Calculations on nickeline (NiAs) (space group P63/mmc) (+2.25% biaxial strain in the (0001) plane, other dimensions held) with WC yield a theoretical band gap E<sub>g</sub> of 0.00 eV. In the lab, unstrained NiAs (niccolite, P63/mmc) shows a band gap of 0 eV (metallic, no gap).
With r²SCAN, we obtain for the Fe-Ga-Cd compound Fe<sub>3</sub>GaCd<sub>2</sub> (space group P4/mmm) an electronic DOS in a window of about ±0.2 eV centered on the Fermi energy of 0.460 states/eV per atom, a spin polarization ratio near the Fermi energy of -43.29 %, a largest single-site spin moment (m<sub>max</sub>) of 3.011 μB and an orbital contribution to the magnetic moment of the most magnetic element of 0.052 μB.
With r²SCAN, we obtain for Ti4CdAu (space group Pmmn) (remark: doubtful: it relaxed to a cell whose proportions differ from the given one's by over 8%) a volume per atom of 17.5 Å^3/atom.
With GGA-PBEsol, we obtain for Br<sub>2</sub>Cl<sub>4</sub>CsMnTl (space group I-4m2) (remark: doubtful) a directionally averaged hole effective mass (harmonic mean) of 1.239 m0.
Calculations on CsHgN<sub>3</sub>O<sub>6</sub> (space group R3) with GGA-PBEsol (remark: doubtful) yield a directionally averaged hole effective mass (harmonic mean) of 1.287 m0.
With HSE, we obtain for CaWS<sub>4</sub> (calcium tungsten sulfide) (space group P2/c) a volume per atom of 22.2 Å^3/atom.
Calculations on CuAlSiTe4 (space group I-4) with MACE-MPA-0 (machine-learned potential) (remark: without LO-TO splitting) yield a highest-frequency Γ mode without LO–TO splitting of 330 cm-1.
With r²SCAN, we obtain for CN<sub>4</sub>Si<sub>2</sub> (space group Aea2) (+0.5% uniaxial strain parallel to [010]) an electron effective mass m* of 0.98 m0.
Calculations on β-TeO2 (space group Pbca) (-4.5% biaxial strain in the (001) plane) with HSE06+D3 (remark: doubtful: two programs disagree under rev-vdW-DF2) yield an E<sub>strain</sub> of 18.91 meV atom⁻¹.
With GW (G₀W₀@PBEsol), we obtain for AsF<sub>6</sub>K<sub>2</sub>Rb (space group Fm-3m) a theoretical minimum direct energy gap of 6.494 eV and an optical transition energy (median) of 13.27 eV.
Calculations on Al<sub>2</sub>In<sub>3</sub>P<sub>3</sub>Sb<sub>2</sub> (space group Imm2) (under uniaxial strain of +1% in the [100] direction, other dimensions fixed) with GW (G₀W₀@HSE06) yield a theoretical minimum direct energy gap of 1.249 eV.
With HSE06+D3, we obtain for C<sub>14</sub>H<sub>8</sub>Se<sub>2</sub> (space group Pbca) (P = 4 GPa) a theoretical band gap E<sub>g</sub> of 2.87 eV.
With GGA-PBEsol, we obtain for CdZrF6 (space group P-31c) a directionally averaged hole effective mass (harmonic mean) of 5.385 m0.
Calculations on PbTi<sub>2</sub>SnO<sub>6</sub> (lead titanium tin oxide) (space group Amm2) (-1.5% uniaxial strain parallel to [100]) with GGA-PBEsol yield a volume per atom of 13.1 Å^3/atom.
Calculations on the Zr-Pt-Al compound ZrPt<sub>6</sub>Al (space group P4/mmm) with r²SCAN yield a volume per atom of 15.5 Å^3/atom.
Calculations on CaCrO3 (space group Pm-3m) with SCAN+rVV10 (remark: not the ground state) yield a formation energy per atom of -2.70 eV per atom.